{"compound": "intermetallic Co2AuCu3Sn6", "space_group": "P312", "method": "r2SCAN", "density of states within about 0.4 eV of the Fermi energy [states/eV per atom]": 0.485}
{"compound": "intermetallic MgScGa6", "space_group": "P4/mmm", "method": "PBEsol", "density of states within about 0.4 eV of the Fermi energy [states/eV per atom]": 0.408}